clean Si-Co-Si trilayer-terminated CoSi2(111), Co atom (bonded to 7 C, and to Si of the surface) of intact adsorbed CoCp(CO)2, surface coverage 0.91 nm⁻²
functional: RPBE ΔSCF on r2SCAN+rVV10 geometries
remark: its lab check passed, but had no case like this; partly dissociated, with a bond stretched by over 18%; less sure for a transition metal in a compound
ΔE_B(Co 2p3/2) relative to the substrate line: 0.98 eV